Task: estimate the harmonic transition-state theory on r2SCAN+rVV10//rev-vdW-DF2 result for the reaction Ru(cymene)(chd)* + O* → Ru(cyclo[C(C(CH3)2)CHCHC(CH3)CHCH])(chd)* + OH* on Ru(10-11) (chd: 1,3-cyclohexadiene, cymene: p-cymene) (remark: the same calculation in rev-vdW-DF2 missed its lab check on barriers; an adsorbate's ring lies on the surface, and has nearly left its metal).
Answer: lg(k_rev/s⁻¹) at 300 °C, site-normalised, unit coverages -27.9

Q: What does harmonic transition-state theory on rev-vdW-DF2 give for the reaction Rh(CH2CHCHCH)(Cp)* → Rh(Cp)* + CH2CHCHCH* on Rh(100) (remark: this method missed its lab check on barriers; the barrier may be too low, as DFT didn't follow the whole path)?
A: The lg(k_rev/s⁻¹) at 300 °C, site-normalised, unit coverages is 3.9.

Q: What does harmonic transition-state theory on optB88-vdW//rev-vdW-DF2 give for the reaction Ir(MeCp)(cod)* → Ir(cyclo[CCH2CH2CHCHCH2CH2CH])(MeCp)* + H* on Ir(111) precovered with 3.7 N per nm² (1.61 nm² cell, cod: 1,5-cyclooctadiene) (remark: the same calculation in rev-vdW-DF2 missed its lab check on clean surfaces' barriers; an adsorbate's ring lies on the surface, and has nearly left its metal)?
A: The lg(k_rev/s⁻¹) at 300 °C, site-normalised, unit coverages is -5.1.

Q: What does harmonic transition-state theory on rev-vdW-DF2 give for the reaction Ni(tmeda)Cl2* + SiH3* → Ni(tmeda)Cl* + SiH3Cl* on Ni/Si-terminated NiSi(010) (axes b < a < c) (tmeda: tetramethylethylenediamine) (remark: this method missed its lab check on barriers; the path may rise further; only an estimate, as no saddle converged)?
A: The lg(k_rev/s⁻¹) at 300 °C, site-normalised, unit coverages is 8.0.